Simulation summary

formula & space group & system & method & result \\
\hline
NbTiN$_2$ & P4/mmm & - & DFT (PBE) & calculated band gap 0.0 eV \\
RhRu$_5$ & P$\bar{6}$m2 & - & DFT (PBEsol) & volume 13 Å³/atom \\
titanium & Im$\bar{3}$m & at 3 GPa & DFT (PBE) & density of states within about 0.2 eV of the Fermi level 2.212 states/eV per atom; mean Fermi velocity 3.053 10⁵ m/s \\
TiZrHf$_2$O$_8$ & C222 & - & DFT (PBEsol) & calculated band gap 3.0 eV \\